First-principles data

Task: estimate the RPBE result for Ru self-diffusion along the coincidence interface of Ru(0001) with Si-terminated 3C-SiC(111) (matched at 4:3 surface cells, rotated by 30°, SiC strained by 1.4% and 1.4%) (remark: the same calculation in r2SCAN missed its lab check; an idealized interface).
Answer: activation energy including any defect formation (along [2-1-10]) 3.38 eV, activation energy including any defect formation (along [01-10]) 3.38 eV and activation energy in the easiest direction minus the bulk's -1.52 eV

Task: estimate the r2SCAN+rVV10 result for SiCl₄ on the bare (001) surface of anatase TiO₂ (molecular adsorbate, areal density 0.78 nm⁻²) (remark: the real surface's reconstruction is left out; at best metastable, as a reacted form is lower in r2SCAN+rVV10).
Answer: net Bader charge on the adsorbate 0.14 e and vacuum level shift on adsorption 0.73 eV

Q: What does ωB97M-V/SMD//B3LYP-D4 give for the aqueous cleavage of the Si-N bond of Si(OH)3-NHSi(OH)3 (a cluster model of silicon nitride) by HF with H3O⁺ (3 further explicit waters, etchant at 1 mol/L, its parts already together, associative path) (remark: this method missed its lab check; ωB97M-V's Si-N barriers are far below those from measured etch rates)?
A: The Gibbs energy barrier at 25 °C (largest rise from the reactants or any minimum reached first) is 23.6 kJ/mol and the log10 of the Eyring rate per bond in s⁻¹ (25 °C, 1 mol/L of preassociated etchant) is 8.7.

Task: estimate the DFT-r2SCAN result for cubic C [#227] ((111)[11̄0] shear loading, all other σ_ij = 0).
Answer: true shear stress (at 1.4% shear strain) 7.35 GPa, true shear stress (at 3.5% shear strain) 18.3 GPa, true shear stress (at 7% shear strain) 36.1 GPa, true shear stress (at 10.5% shear strain) 53.1 GPa, true shear stress (at 14% shear strain) 68.8 GPa and true shear stress (at 17.5% shear strain) 82.7 GPa

Q: What does RPA@PBEsol//r2SCAN+rVV10 give for AlMe3 adsorbed on a free monolayer of h-BN (molecular adsorbate, areal density 0.74 nm⁻²) (remark: not checked against measurements; counts from the monomer, though the vapour can be largely dimers)?
A: The adsorption energy (negative if bound) is -0.40 eV.

Task: estimate the transition-state theory on ωB97M-V//r2SCAN+rVV10 with a CCSD(T) cluster correction result for the etch step (*O)3Si(OH) + H2O(g) → (*O)2Si(OH)2 + *OH (H2O breaking the Si-O back bond) on amorphous SiO₂ surface with 4.1 OH nm⁻² (1.45 nm² cell, Si site starting with 1.59, 1.61, 1.64 and 1.65 Å bonds to O) (remark: r2SCAN+rVV10 missed its lab check on barriers; a higher saddle may lie on the way; one patch of a glass that a learned potential made; one site of one small amorphous model; the surface is metastable, as it has a lower form).
Answer: log10 of the rate of crossing the barrier in s⁻¹ (from the gas at 1 Torr, per free site, 25 °C) -17.2, log10 of the rate of crossing the barrier in s⁻¹ (from the gas at 1 Torr, per free site, 250 °C) -9.1, log10 of the rate of crossing the barrier in s⁻¹ (from the gas at 1 Torr, per free site, 600 °C) -4.8, log10 of the rate constant of crossing the barrier in s⁻¹ (from the adsorbed state, 25 °C) -16.2, log10 of the rate constant of crossing the barrier in s⁻¹ (from the adsorbed state, 250 °C) -3.8 and log10 of the rate constant of crossing the barrier in s⁻¹ (from the adsorbed state, 600 °C) 2.7

Q: What does r2SCAN+rVV10 give for the short-circuited WN(0001)/Pca2_1-ZrO₂(001)/WN(0001) heterostructure with each electrode terminated by its N plane (8 cation planes thick, NiAs-type WN strained to fit the film, abrupt single-domain model, polarization counted from cubic fluorite, at the interface that the polarization points toward) (remark: not checked against measurements; the electrode is strained by up to 6.8%; an electrode reconstructed; the film reconstructed here)?
A: The areal density of contacts from the film's O to the electrode's W is 3.8 per nm², the shortest length of contacts from the film's O to the electrode's W is 2.07 Å, the mean length of contacts from the film's O to the electrode's W is 2.07 Å, the areal density of contacts from the film's Zr to the electrode's N is 15.0 per nm², the shortest length of contacts from the film's Zr to the electrode's N is 2.22 Å and the mean length of contacts from the film's Zr to the electrode's N is 2.29 Å.

Task: estimate the CCSD(T)//ωB97X-D3(BJ) result for the gas-phase ion-pair formation e⁻ + MnMe(CO) → MnMe⁻ + CO⁺ + e⁻ (remark: not checked against measurements; spin-contaminated; a structure keeps a stray imaginary mode).
Answer: thermochemical threshold energy at 0 K 13.64 eV

Q: What does BEEF-vdW + harmonic transition-state theory on rescaled rev-vdW-DF2 geometries and vibrations give for outward diffusion of C at the Al/Co-terminated CoAl(110) surface (1.5 C atoms/nm², from its most stable site 2.15 to 4.3 Å deep to that up to 2.15 Å deep) (remark: not checked against measurements; a whole plane shifted sideways, so it may depend on the slab's size)?
A: The log10 of the rate constant in s⁻¹ (200 °C) is 5.8, the log10 of the rate constant in s⁻¹ (300 °C) is 7.1 and the log10 of the rate constant in s⁻¹ (400 °C) is 8.0.

Task: estimate the r2SCAN-D4//ωB97X-D3(BJ) result for gas-phase SiH₂Cl₂ activation by Rh(acac)(cod) leading to the oxidative addition product RhH(SiHCl₂)(acac)(cod) (acac: acetylacetonate, cod: 1,5-cyclooctadiene) (remark: the same calculation in ωB97M-V missed its lab check on transition metals' reaction enthalpies).
Answer: reaction enthalpy at 298 K -31.7 kJ/mol

Task: estimate the rev-vdW-DF2 result for O diffusion into the Al-terminated θ-CuAl₂(001) surface (5.5 oxygen adatoms per square nanometer (4 per cell), all left on the surface but the most weakly bound, which moves from its best surface site to its best buried site no deeper than 2.15 Å) (remark: not checked against measurements).
Answer: overall barrier (without zero-point energy) 1.74 eV, zero-point correction to the barrier -0.02 eV and rate prefactor (300 °C) 6.8e+12 s⁻¹

Task: estimate the r2SCAN ΔSCF on r2SCAN+rVV10 geometries result for a surface Ru atom (bonded to H and 9 Ru, and to C of the adsorbate; level with the adsorbate-free surface's top heavy atom; one of 3 alike) beside intact adsorbed (benzene)(1,3-cyclohexadiene)ruthenium on adsorbate-free Ru (0001) facet (at a coverage of 0.99/nm²) (remark: its lab check passed, but had no case like this; partly dissociated, with a bond stretched by over 18%; at best metastable, as a reacted form is lower).
Answer: core-level Ru 3d5/2 binding energy (from the Fermi level, calibrated to one measured line) 279.72 eV, core-level Ru 3d5/2 binding-energy shift (relative to the substrate's own line) -0.27 eV, initial-state part of the Ru 3d5/2 shift (relative to the substrate's own line) -0.23 eV and final-state (screening) part of the Ru 3d5/2 shift (relative to the substrate's own line) -0.04 eV